Q: What does DFT (LDA) give for NiAl2S4 (C2/m) (remark: doubtful: it includes the strain energy of another functional's geometry)?
A: The heat of formation is -0.90 eV/atom.

Q: What does PET-MAD-S 1.6 (machine-learned potential) give for Ga6P2AsSb3 (P3m1)?
A: The Hill-averaged shear modulus GH is 36.75 GPa, the Hill-averaged Young's modulus is 91.42 GPa, the C11 is 111.6 GPa, the C12 is 34.70 GPa, the C13 is 28.86 GPa and the C33 is 127.6 GPa.

Task: estimate the GAM result for WSe3 (Im-3).
Answer: lowest ω_opt(Γ) (< 0 if imaginary) 57.87 cm^-1

Task: estimate the LAK result for SnAs (P63/mmc).
Answer: V/N 30.1 Å³/atom

Q: What does DFT-HSE06 give for Rb3NaAuICl2 (Pm) (+0.75% shear deformation between [100] and [010])?
A: The lowest ω_opt(Γ) (< 0 if imaginary) is 26.51 cm^-1.

Q: What does DFT-HSE06 give for Zr4CuGaC2 (P-6m2)?
A: The calculated band gap is 0.00 eV.

Q: What does DFT-r2SCAN give for ZrZnAl2 (P4/mmm) (at 1.5 GPa) (remark: without LO-TO splitting)?
A: The ω_max(Γ) is 341 cm^-1.

Q: What does SOGGA give for SnTaAsO6 (P312)?
A: The heat of formation is -1.87 eV/atom.